Simulation summary

Compound & Symmetry & System & Theory & Theoretical E_gap [eV] \\
\hline
Hf₂TiGa₂ intermetallic & P4/mbm, tetragonal & - & PBEsol+DMFT & 0.00 \\
TaIr2 & I41/amd & - & HSE03 & 0.00 \\
GaAl₂B₂P₅ & Imm2, orthorhombic & - & LAK & 1.49 \\
ThSe₂Cl₂ & C2/m, monoclinic & - & HSE06+D3(BJ) & 1.94 \\
Sb2SSeTe & C2/m & sheet, 1 layer & HISS & 1.03 \\
(110) ordered MgS₀.₅Te₀.₅ surface & I-42d, tetragonal & 10.7 Å slab & HSE06 & 3.42 \\
Mg₂LaSnGe (magnesium lanthanum tin germanide) & - & (100)-oriented film, approximately 9 Å thick, with Cd on the outermost Mg sites & HSE06 & 0.00 \\
VZnGa₂ intermetallic & - & (100)-oriented film, with a thickness of about 9 Å & r2SCAN & 0.00 \\
YScPd₂ intermetallic & P4/mmm, tetragonal & (110) face, 9.5 Å slab & HSE06 & 0.00 \\
Mg6Pt5Ag & - & (001) film, about 14 Å thick ({101} on the underlying tetragonal axes), with Zn for the outermost Mg & r2SCAN & 0.00 \\
TiVSn₂S₈ (titanium vanadium tin sulfide) & P2/m, monoclinic & - & r2SCAN & 0.00 \\
In₂GaSb₃ (indium gallium antimonide) & Imm2, orthorhombic & (010) face, 13.5 Å slab & PBEsol & 0.26 \\
Cu₂InAlTe₄ (copper indium aluminum telluride) & I-42m, tetragonal & (100) face, 9.1 Å slab & PBEsol & 0.61 \\
NiSnBi intermetallic & - & (11-20)-oriented film, around 8 Å in thickness, indices relative to the ordered structure's axes, outermost Sn exchanged for In & HSE06 & 0.00 \\
NbW8 & I4/mmm & - & HSE06 & 0.00 \\
ZrSeTe & P6₃mc, hexagonal & atomically thin sheet, 2L & optB86b-vdW & 0.00 \\
SrMgCuF₈ (strontium magnesium copper fluoride) & Cm, monoclinic & - & r2SCAN0 & 2.44 \\
NaLi7 & Im-3m & - & HSE06 & 0.00 \\
CrIr₅ intermetallic & Amm2, orthorhombic & - & PBEsol & 0.00 \\
V₅Ru intermetallic & Cmmm, orthorhombic & - & PBEsol & 0.00 \\
YCoAl2 & Cmcm & (001) surface, 7.0 Å film & r2SCAN & 0.00 \\
V3Mo & Fm-3m & - & WC & 0.00 \\
SrBiO₂Br & P2₁/m, monoclinic & - & HSE12 & 4.96 \\
Ni3Sn2 & R-3m & (10-11) surface, 17.6 Å film & LDA & 0.00 \\
HfPtPdCu intermetallic & I-4m2, tetragonal & (100) face, 9.9 Å slab & SOGGA & 0.00 \\
Ni2AuCu & I-4m2 & (100) surface, 5.5 Å film & HSE06 & 0.00 \\
Sc₂PtPdGa₄ intermetallic & - & (010)-oriented film, slab thickness of about 8 Å, surface indexed in the ordered cell & HSE06 & 0.00 \\
LiCu₄Zn₄ intermetallic & I4/mmm, tetragonal & - & r2SCAN & 0.00 \\
MgLi2SiSe4 & I-42m & - & optB88-vdW & 2.27 \\
MgAcReO₆ (magnesium actinium rhenium oxide) & P312, trigonal & (11-20) face, 10.5 Å slab & HSEsol & 2.00 \\
Rb₂Pd₃S₄ (rubidium palladium sulfide) & Fddd, orthorhombic & (010) face, 5.4 Å slab & HSE06 & 0.62 \\
Cs2IBr3F2 & I4mm & - & HISS & 3.65 \\